First-principles data

[CHGNet 0.3.0+D3(BJ) (machine-learned potential)] gamma-N, external pressure of 1 GPa (remark: doubtful: it relaxed to a cell whose proportions differ from the given one's by over 8%): volume = 17.2 Å³/atom